First-principles data

formula & symmetry & system & theory & remark & d$_{min}$(P–As), q = +2 [Å] \\
\hline
zinc-blende AlAs & F-43m & interstitial P & r2SCAN & the guest may have taken a host atom's site; this charge state isn't settled & 2.32 \\